{"compound": "bare TiN(100) surface", "system": "reaction Ru(tmm)(CO)3 → Ru(tmm)(CO)2* + CO* (Ru(tmm)(CO)3 = tricarbonyl(trimethylenemethane)ruthenium) at a full inhibitor layer of phenylphosphonic acid (bound by PhPO3H2 → PC6H6O3* + ½ H2; 4.5 per nm²), 1.78 nm² cell, gas at 10 Pa", "method": "transition-state theory on optB88-vdW//r2SCAN+rVV10", "remark": "not checked against measurements; from a constrained structure, not a true saddle; its electronic state is in doubt; the final products' energy is unknown; with estimated vibrations", "log10 of the net turnover frequency in s⁻¹ at 150 °C, neglecting competing reactions": -49.7, "log10 of the net turnover frequency in s⁻¹ at 250 °C, neglecting competing reactions": -40.6, "log10 of the net turnover frequency in s⁻¹ at 350 °C, neglecting competing reactions": -34.5}
{"compound": "clean W(110) surface", "system": "tetrakis(dimethylamido)molybdenum adsorbed on a full inhibitor layer of aniline (bound by aniline → C6H6N* + ½ H2; 2.7 per nm²), 1.48 nm² cell", "method": "r2SCAN+rVV10", "remark": "not checked against measurements", "energy change on adsorption of the intact molecule (negative if bound) [eV]": -0.81}
{"compound": "amorphous HfO2 with 6.7 F per nm²", "system": "reaction [C6H6N]H* + Ru(EtCp)2 → [C6H6N]Ru(EtCp)* + EtCpH (Ru(EtCp)2 = bis(ethylcyclopentadienyl)ruthenium) at a full inhibitor layer of aniline (bound by aniline → aniline*; 3.3 per nm²), 1.19 nm² cell", "method": "r2SCAN+rVV10", "remark": "a spectator ligand has slipped on or left its metal; one patch of a glass that a learned potential made; the slab has a lower form", "reacting H-C distance at the transition state [Å]": 2.08, "reacting Ru-N distance at the transition state [Å]": 2.52, "reacting N-H distance at the transition state [Å]": 1.55, "rTS(Ru–C), shortest of 5 reacting contacts [Å]": 2.11, "transition-state Ru···C separation, maximum of 5 reacting pairs [Å]": 2.19}
{"compound": "amorphous SiO2 with 4.1 OH per nm²", "system": "reaction C4H11O2Si* + H2O → C4H12O3Si + H* at a full inhibitor layer of butyltrihydroxysilane (bound by Si(nBu)(OH)3 + H* → SiC4H11O2* + H2O; 2.8 per nm²), 1.45 nm² cell, gas at 10 Pa", "method": "transition-state theory on r2SCAN+rVV10", "remark": "this method missed its lab check on layers' densities and losses; one patch of a glass that a learned potential made; the slab has a lower form", "kB T² d ln k/dT for the reaction from the adsorbed state at 250 °C [eV]": 1.64, "log10 of the prefactor of the reaction from the adsorbed state in s⁻¹ at 250 °C": 11.4, "common logarithm of the forward reaction rate coefficient (per second, from the adsorbed state) at 250 °C": -4.4, "log10(k_−1/s⁻¹) for the reverse step at 250 °C": 1.5, "Arrhenius activation energy for desorption of the gaseous product at 250 °C [eV]": 1.18, "log10(ν_des / s⁻¹) of the gaseous product at 250 °C": 19.9}
{"compound": "bare Ru(0001)", "system": "tricarbonyl(trimethylenemethane)ruthenium adsorbed on a full inhibitor layer of imidazole (bound by imidazole → C3H3N2* + ½ H2; 4.4 per nm²), less one molecule per cell,, 1.57 nm² cell", "method": "r2SCAN+rVV10", "nearest-neighbor distance from the molecule's C to inhibitor H [Å]": 2.53, "height of the precursor's Ru relative to the undisturbed layer's topmost non-H atom [Å]": 1.3, "net QTAIM (Bader) charge of the adsorbed species [e]": -0.02}
{"compound": "bare Cu(111)", "system": "reaction Ru(acac)3 → C15H20O6Ru* + H* (by C-H scission; Ru(acac)3 = tris(acetylacetonato)ruthenium), 1.48 nm² cell", "method": "RPBE//r2SCAN+rVV10", "remark": "not checked against measurements", "energy change of reaction from isolated reactants to adsorbed products [eV]": 2.49}